Computed values

- lanthanum ruthenium gallium boride La₂Ru₂Ga₂B in #12: r2SCAN meta-GGA plasma energy ħω_p 2.95 eV, root mean square (RMS) electron velocity on the Fermi surface 3.21 ×10⁵ m/s, interconnect figure of merit ρλ 19.2 ×10⁻¹⁶ Ω m², lowest Drude plasma frequency 2.37 eV, largest intraband plasma frequency 3.69 eV, ρλ product along the best axis 13.5 ×10⁻¹⁶ Ω m²
- Sc-Rh-Al compound ScRhAl₂ in #62: r2SCAN meta-GGA volume 17.0 Å³ per atom
- Rh-Ir-Zn compound Rh₄Ir₃Zn in #12: r2SCAN meta-GGA Vzz at the Zn nucleus -0.87 ×10²¹ V/m², quadrupole asymmetry parameter for zinc 0.50, Zn NQCC (absolute value) 2.57 MHz, highest nuclear quadrupole resonance frequency of zinc 0.738 MHz
- CClNaO₂ in #12: r2SCAN meta-GGA distance between the nearest carbon and oxygen atoms 1.16 angstrom, distance between the nearest sodium and oxygen atoms 2.51 angstrom, distance between the nearest sodium and chlorine atoms 2.72 angstrom
- Mg-Cu-Zn compound MgCu₅Zn₇ in #44: r2SCAN meta-GGA maximum ρλ over the transport axes 16.1 ×10⁻¹⁶ Ω m²
- palladium indium selenide Pd₈In₂Se in #123: r2SCAN meta-GGA elastic stiffness C11 201 GPa, elastic stiffness C12 127 GPa, elastic stiffness C13 128 GPa, elastic stiffness C33 200 GPa, elastic stiffness C44 66.0 GPa, elastic stiffness C66 61.4 GPa
- CsTl2PuBr6 in P21/c: r2SCAN+U distance between the nearest plutonium and bromine atoms 2.88 angstrom, distance between the nearest thallium and bromine atoms 3.27 angstrom, distance between the nearest cesium and bromine atoms 3.50 angstrom
- lithium thallium ruthenium chloride LiTlRuCl₆ in #149: r2SCAN+rVV10 effective mass of electrons in the (001) plane 37 m_0
- Ca₄F₂O₃ in #12: r2SCAN meta-GGA mean Bader charge on calcium atoms 1.56 e, mean Bader charge on oxygen atoms -1.51 e, mean Bader charge on fluorine atoms -0.86 e
- cesium cobalt palladium selenide Cs₂Co₂PdSe₄ in #69: r2SCAN+rVV10 E_above_hull 59 meV per atom, cohesive energy (E_coh) 3.70 eV per atom, density 5.54 g cm⁻³
- Y3Cu8Al3 in Immm: r2SCAN meta-GGA N_4d(EF) of Y in states/(eV·Y atom) 0.84, N_3d(EF) of Cu in states/(eV·Cu atom) 0.11, N_3p(EF) of Al in states/(eV·Al atom) 0.55
- BaCaNi3 in P3m1: r2SCAN+rVV10 CIELAB lightness L* 76, a* value 2, CIE 1976 b* coordinate 1, colour coordinate C* (CIELAB) 2
- Ca-Sc-Pt-Ga compound Ca₂ScPt₄Ga₃ in #115: r2SCAN meta-GGA imaginary part of the dielectric constant due to interband transitions at 3 eV 7.9, imaginary part of the dielectric constant due to interband transitions at 5 eV 6.8
- Ca-Cu-Al compound CaCu₃Al₂ in #65: r2SCAN meta-GGA Re(ε) at 633 nm -6.1, imaginary part of the dielectric function at 633 nm 8.9
- Mg-Ni-Zn compound MgNiZn₃ in #1: r2SCAN meta-GGA unscreened Drude plasma frequency ħω_p 4.78 eV, unscreened plasma energy (minimum over polarisation directions) 4.03 eV, lowest plasmon frequency 12.90 eV, quasi-static Q_LSPR (−ε1/ε2) at 633 nm 0.15, solar absorptance of an opaque sample 34 %, daylight transmittance of a 10 nm film 17 %
- Ca3TiNb3N8 in R-3m: r2SCAN meta-GGA CIELAB lightness L* 64, a* value -2, CIE 1976 b* coordinate -4, colour coordinate C* (CIELAB) 4
- B₄CeMo₃O₁₂ in #155: r2SCAN+U cerium 5d occupation number per atom 1.0, VBM-referenced center of mass of the occupied Ce 5d partial DOS -5.02 eV, cerium 4f occupation number per atom 1.2, VBM-referenced center of mass of the occupied Ce 4f partial DOS -0.19 eV, molybdenum 4d occupation number per atom 4.0, VBM-referenced center of mass of the occupied Mo 4d partial DOS -3.20 eV
- strontium manganese rhodium oxide Sr₃Mn₂RhO₉ in #164: r2SCAN+U ⟨V_Bader⟩(Sr) 15.1 Å^3, ⟨V_Bader⟩(Mn) 6.6 Å^3, ⟨V_Bader⟩(Rh) 10.1 Å^3, ⟨V_Bader⟩(O) 11.5 Å^3
- cesium yttrium protactinium sulfide Cs₂Y₂PaS₆ in #12: r2SCAN+rVV10 electron density-of-states effective mass 1.5 m_0, conduction-band effective DOS at 300 K 4.8e+19 cm⁻³, CB1–CB2 separation within the CBM spin channel 0.08 eV, opposite-spin CB edge relative to the overall CB minimum 0.09 eV, effective hole mass for density of states calculations 11 m_0, 300 K effective density of valence-band states NV 9.3e+20 cm⁻³
- lanthanum gallium telluride La₂Ga₂Te in #166: r2SCAN+rVV10 NN Ga–Ga separation 2.57 angstrom, distance between the nearest lanthanum and gallium atoms 3.14 angstrom, distance between the nearest lanthanum and tellurium atoms 3.25 angstrom
- CuSeSrTe₂Y in #63: r2SCAN+rVV10 electron band mass 0.51 m_0
- Ba-Au-Zn compound BaAu₂Zn₂ in #139: r2SCAN meta-GGA density of states at the Fermi level 0.41 per eV per atom
- Ag3PSe4 in I-42m: r2SCAN+rVV10 mean Bader charge on silver atoms 0.35 e, mean Bader charge on phosphorus atoms 0.54 e, mean Bader charge on selenium atoms -0.39 e
- Mg3Ag4In2Ga2 in P-3m1: r2SCAN meta-GGA silver 4d occupation number per atom 9.8, Ag 4d-band center vs. EF (occupied states) -5.52 eV, indium 5s occupation number per atom 1.4, In 5s-band center vs. EF (occupied states) -5.32 eV, indium 5p occupation number per atom 2.3, In 5p-band center vs. EF (occupied states) -2.89 eV